Compound, Symmetry, Case, Method, Remark, Surface energy γ [J/m^2]
Ni4InSb, "Cmcm, No. 63", "(010) facet, 8.7-Å-thick slab", vdW-DF-C09, doubtful: it includes the strain energy of another functional's geometry, 1.7